Within SevenNet-0 (machine-learned potential), BaAg2IrF8 (P2/m) (+4.5% biaxial strain in (100), no Poisson relaxation) is found to have an energy relative to the unstrained cell of 17.97 meV/atom and a mean in-plane stress, positive in tension of 3.466 GPa.
SnGeSi7C3 (Cm) (-3% biaxial strain in the (001) plane) was studied in PET-OMat-S (machine-learned potential), where its energy relative to the unstrained cell equals 19.47 meV/atom and its mean in-plane stress, positive in tension equals -6.553 GPa.